crystal  system  functional  remark  result
the gas-phase reaction Al(CH3CH(CH3)O)(CH3)2 + SiH3NHSiH3 → Al(N(SiH3)2)(CH3)2 + CH3CH(CH3)OH  second reactant: a molecular model of an imide bridge; surface modeled: silicon nitride  ωB97X-D3(BJ)  -  d(Al–N) of the new bond in the first product 1.80 Å; Mayer bond index for the Al-N bond formed in the first product 1.03; Hirshfeld charge of Al in the first product 0.61 e; interatomic distance R(H-O) of the newly created bond in the second product 0.96 Å; Mayer bond order (MBO) of the newly formed H–O bond in the second product 0.98
amorphous HfO2 with 6.7 OH per nm²  tetrakis(dimethylamido)hafnium adsorbed on a full inhibitor layer of CF3COOH (bound by CF3COOH + OH* → C2O2F3* + H2O; 4.2 per nm²), less one molecule per cell,, 1.19 nm² cell  HSE06-D3(BJ)//r2SCAN+rVV10  not checked against measurements; one patch of a glass that a learned potential made  molecular ΔE_ads (negative for binding) -0.88 eV
pair of neutral H and Pt atoms in vacuum  lowest electronic state found, the interaction energy over the bare nuclei's repulsion  scalar-relativistic r2SCAN  not checked against measurements  V(r)/[Z₁Z₂e²/(4πε₀r)] at a separation of 0.3 Å 0.138; V(r)/[Z₁Z₂e²/(4πε₀r)] at a separation of 0.35 Å 0.111; V(r)/[Z₁Z₂e²/(4πε₀r)] at a separation of 0.4 Å 0.0897
free-standing Hf₀.₅Zr₀.₅O₂ slab (parent phase: monoclinic P21/c, orientation: (1̄01), cation layers: 8)  Hf and Zr in alternate planes, with 3 NH3 taken up on each face per 35 Å² cell  r2SCAN+rVV10  not checked against measurements  mean d(M–NH₂) for surface NH₂ bonded to 2 cations 2.31 Å; average Bader charge on surface NH₂ groups coordinated to 2 metal atoms -0.64 e; average net Bader charge of surface NH₃ not coordinated to any cation 0.01 e; avg. M–NH₃ bond length (surface NH₃, bound to 1 cation) 2.39 Å; average Bader charge of surface NH₃ bonded to 1 cation 0.06 e; mean cation–O bond length for 3-coordinate O at the surface 2.10 Å
pair of neutral K and La atoms in vacuum  lowest electronic state found, relative to the separate atoms  scalar-relativistic r2SCAN  not checked against measurements; r2SCAN's free La atom has a configuration that isn't the lowest in CCSD(T)  pair potential V(r) at r = 2.8 Å 0.021 eV; pair potential V(r) at r = 3 Å -0.247 eV
sinoite (Si₂N₂O)  (F_O–N_O) defect complex, charge 0  DFT-r2SCAN  such values missed their lab check; the frozen core may make Si's shifts 10 to 20% too large  average change in silicon 2p binding energy from its perfect-crystal value for 2 atoms 2.1 Å from the defect center (initial-state approximation) 0.80 eV; average change in silicon 2p binding energy from its perfect-crystal value for 2 atoms 2.3 Å from the defect center (initial-state approximation) -1.08 eV
CHCOH adsorbed on Ru(0001)  -  r2SCAN+rVV10//rev-vdW-DF2  the same calculation in rev-vdW-DF2 missed its lab check  E_ads (negative if bound) -3.97 eV; E_form (ref. CH₄(g), H₂O(g), H₂(g)) 2.02 eV
aqueous cleavage of the Ge-N bond of Ge(OH)3-NHGeH3 (a cluster model of germanium oxynitride) by acid hydrolysis with H3O⁺  3 further explicit waters, etchant at 1 mol/L, associative path  ωB97M-V/SMD//B3LYP-D4  this method missed its lab check  E_elec(PC) rel. to isolated reactants -118.8 kJ mol⁻¹
breaking of the Ge-O bond in a cluster model of GeO₂, Ge(OH)F₂-OGe(OH)₃, on reaction with OH⁻ in the aqueous phase  3 further explicit waters, etchant at 1 mol/L, associative path  ωB97M-V/SMD//B3LYP-D4  this method missed its lab check  Gibbs free energy of activation ΔG‡ at 25 °C for the greatest climb from the reactants or any previously reached minimum 59.4 kJ mol⁻¹; log10 of the Eyring rate constant per bond (s⁻¹) at 25 °C and 1 M etchant 2.4
InGaZnO₄ (amorphous, quench rate = 270 K/ps)  O atom (bonded to 1 Ga and 3 Zn at 1.95 to 2.15 Å), defect-free, quenched sample 5  r2SCAN with semicore states  such values missed their lab check; a learned potential made the glass  ¹⁷O QCC (C_Q) -3.24 MHz
the gas-phase dissociation GeF3Br⁻ → GeF2Br⁻ + F  -  ωB97M-V//ωB97X-D3(BJ)  not checked against measurements  ΔE of dissociation at 0 K 3.16 eV
the gas-phase dissociative electron attachment e⁻ + Te(NHMe)2 → Te(NHMe)⁻ + NHMe  -  B2GP-PLYP-D3(BJ)//ωB97X-D3(BJ)  not checked against measurements  thermochemical threshold at 0 K 0.50 eV